Calculations on the reaction Ru(acac)2(CO)2(g) + chd(g) → Ru(s) + cyclo[CH2CH2CH2CH2CHCH](g) + 3 C2H4(g) + 6 CO(g) (acac: acetylacetonate, chd: 1,3-cyclohexadiene) with rev-vdW-DF2 (remark: this method missed its lab check, putting depositions too far uphill) yield an electronic reaction energy ΔE<sub>r</sub> of 7.84 eV, a Gibbs free energy change at 200 °C for gaseous reactants and products each at 1 bar of 1.26 eV, a Gibbs free energy change at 300 °C for gaseous reactants and products each at 1 bar of 0.02 eV and a Gibbs free energy change at 400 °C for gaseous reactants and products each at 1 bar of -1.20 eV.

Calculations on the (113) symmetric tilt boundary with tilt axis [1-10] in C11b WSi<sub>2</sub> with r2SCAN + Landauer transport (remark: this method missed its lab check on pure metals' clean boundaries; sensitive to the cell, as the crystal has few channels; may not be converged) yield a RA of 23.3 fΩ m², a mean probability of electron backscattering at the interface of 78.0 % and a Landauer G/A of 0.03349 ×10¹⁵ S/m².